Simulation summary

PBE run on HfTi5N6(100) surface [C2/m, no. 12], 13.5 Å film finished: work function = 2.85 eV
WC run on Al2MnCu [P4/mmm], (110) surface, 7.9 Å film finished: work function = 4.64 eV
PBEsol run on nickel monoboride(001) surface [Cmcm, no. 63], 10.4 Å film finished: work function = 5.27 eV
r2SCAN run on indium, (001) surface slab, about 11 Å thick, with Sn for the outermost In finished: work function = 4.19 eV
HSE06 run on PdAsSe, (110) surface slab, about 9 Å thick, with Te for the outermost Se (remark: doubtful: this k-mesh is coarse for a metal) finished: work function = 4.95 eV
r2SCAN run on cubic boron arsenide(110) surface [F-43m, no. 216], 5.1 Å film (remark: doubtful) finished: work function = 5.71 eV
PBEsol run on YTiGe(100) surface [P4/nmm, no. 129], 8.0 Å film finished: work function = 3.52 eV
rVV10 run on WC-type NbN [P-6m2], (11-20) surface, 7.4 Å film finished: work function = 4.38 eV [experiment: NbN (phase not stated): work function = 3.92 eV]